| Formula | Case | Method | Calculated band gap [eV] | lab value |
|---|---|---|---|---|
| Th3P4-type Zr3N4 | +0.5% (110) biaxial strain | AM05 | 0.71 | unstrained Zr3N4 (cubic (c-Zr3N4), I-43d): band gap 1.6 eV |